PBE gives orthorhombic Yb2NiGe (ytterbium nickel germanide) [Amm2] an average volume per atom of 22.1 Å^3/atom. r²SCAN predicts that tetragonal Rb-K-Au compound Rb2KAu6 [P4/mmm] has a ρ of 7.91 g/cm³, a signed distance to the hull of all other phases (positive above) of 98 meV per atom, a cohesive energy of 2.77 eV/atom and a N(EF) of 0.38 per eV per atom.